| Formula | Space group | System | Theory | Strain energy Es [meV atom⁻¹] | Uniaxial normal stress (compression negative) [GPa] |
|---|---|---|---|---|---|
| CuAlCOCl4 | P-1 | uniaxial [100] strain of +1% | r²SCAN+D4 | 0.144 | 0.145 |